otherwise clean Si(001)-2x1 strained in plane by +3.0%, reaction SiH2Cl* → SiHCl* + H* (decomposition of an adsorbed fragment; the group's H moves to a surface Si atom that is three or more bonds from its site, and its Si atom bonds to a surface Si atom that is two bonds from its site) at the two atoms of one dimer (Si-SiH2Cl and Si-Cl), in-plane supercell area 2.51 nm² by r2SCAN+rVV10 (remark: a bare dimer is flat rather than buckled in some state; on this stretched face a flat dimer may be lower) -> TS distance between the H and Si atoms that become bonded 1.87 Å, transition-state interatomic distance of the Si–Si bond made in the reaction 2.80 Å, d(Si–H) at the TS (bond cleaved) 1.82 Å, lower bound on the imaginary mode frequency at the first-order saddle point 960 cm-1